Simulation summary

dehydrated amorphous SiO2 with strained, exposed Si sites and 1.4 free OH/nm², C atom (in C2H5; bonded to 3 H and C) of reacted GaEt3 (split into C4H10Ga (on O) and C2H5 (on Si)), coverage 0.69 × 10¹⁴ cm⁻² by r2SCAN ΔSCF on r2SCAN+rVV10 geometries (remark: not checked against measurements; one small patch, and a learned potential made the glass; the surface is metastable, as it has a lower form; other products may be lower) → C 1s binding energy shift relative to C bonded to 3 H and C in gas-phase GaEt3 0.55 eV, initial-state part of the C 1s shift (relative to C bonded to 3 H and C in gaseous GaEt3) 1.21 eV, final-state (screening) part of the C 1s shift (relative to C bonded to 3 H and C in gaseous GaEt3) -0.66 eV